Computed values

- orthorhombic HgNdCsSe3 (space group Cmcm): hybrid DFT (HSE06) (remark: 4f levels left out) theoretical smallest direct gap 2.27 eV, theoretical band gap in the presence of spin-orbit coupling 2.16 eV
- chalcopyrite silver aluminum disulfide: hybrid DFT (HSE06) theoretical smallest direct gap 3.16 eV; vs experiment: band gap = 3.13 eV (chalcopyrite)
- cubic lithium sulphide (space group Fm-3m): HSE06+D3 theoretical smallest direct gap 5.84 eV, density ρ 1.81 g cm⁻³, energy relative to competing phases -816 meV/atom; vs experiment: density = 1.66 g/cm³ (given as specific gravity)
- Sr2MnSbO6 (space group I4/m): hybrid DFT (HSE06) theoretical smallest direct gap 2.78 eV, theoretical band gap in the presence of spin-orbit coupling 1.98 eV
- trigonal NbCs2F6 (space group P-3m1): hybrid DFT (HSE06) theoretical smallest direct gap 2.42 eV
- orthorhombic BiCaLi (space group Pnma): hybrid DFT (HSE06) theoretical smallest direct gap 1.09 eV
- rhombohedral ordered Mg0.5Cd0.5O (space group R-3m): hybrid DFT (HSE06) theoretical smallest direct gap 3.44 eV, density ρ 6.27 g cm⁻³, energy relative to competing phases 60 meV/atom
- monoclinic In2BaP2 (space group P21/m): hybrid DFT (HSE06) theoretical smallest direct gap 0.92 eV, theoretical band gap in the presence of spin-orbit coupling 0.92 eV, density ρ 5.17 g cm⁻³, energy relative to competing phases -18 meV/atom
- Ba2AgTeO6 (space group I4/m): hybrid DFT (HSE06) theoretical smallest direct gap 1.61 eV
- pyrite iron disulphide (space group Pa-3): hybrid DFT (HSE06) theoretical smallest direct gap 2.18 eV
- Ba2CuF6 (space group Cmce): r2SCAN+U theoretical smallest direct gap 2.97 eV
- huntite CaMg3C4O12: hybrid DFT (HSE06) theoretical smallest direct gap 7.04 eV